formula  system  method  remark  result
amorphous Si3N4 surface with 4.3 NH2 nm⁻² and 4.3 NH nm⁻²  reaction N-H* + Ru(EtCp)2 → N-Ru(EtCp)* + EtCpH (Ru(EtCp)2 = bis(ethylcyclopentadienyl)ruthenium) at a full inhibitor layer of dichlorodimethylsilane (bound by SiMe2Cl2 + H* → SiC2H6Cl* + HCl; 2.6 per nm²), less one molecule per cell,, cell footprint 1.16 nm², gas pressure set to 10 Pa  transition-state theory on r²SCAN+rVV10  not checked against measurements; its edge-sharing tetrahedra may be unusually reactive; one patch of a glass that a learned potential made; the slab has a lower form; with estimated vibrations  Arrhenius activation energy of the reaction from the adsorbed state (250 °C) 2.68 eV; log10 of the prefactor of the reaction from the adsorbed state in s⁻¹ (250 °C) 12.9; log10 of the rate constant of the reaction from the adsorbed state in s⁻¹ (250 °C) -12.9; log10 of the reverse rate constant in s⁻¹ (250 °C) 4.5; Arrhenius activation energy of desorption of the gaseous product (250 °C) 0.98 eV; log10 of the prefactor of desorption of the gaseous product in s⁻¹ (250 °C) 18.4
methylated amorphous SiO2 (a model of SiOCH), with 2.8 Si-CH3 and 1.4 OH per nm²  reaction O-H* + Ru(acac)3 → O-Ru(acac)2* + Hacac (Ru(acac)3 = tris(acetylacetonato)ruthenium) at a full inhibitor layer of (dimethylamino)trimethylsilane (bound by SiMe3(NMe2) + H* → SiC3H9* + C2H7N; 0.7 per nm²), 1.45 nm² cell, gas at 10 Pa  transition-state theory on rev-vdW-DF2//r²SCAN+rVV10  not checked against measurements; an unconfirmed saddle; crowded by its periodic images; one patch of a glass that a learned potential made; the slab may have a lower form; with estimated vibrations  Arrhenius activation energy of the reaction from the adsorbed state (250 °C) 1.76 eV; log10 of the rate constant of the reaction from the adsorbed state in s⁻¹ (250 °C) -6.6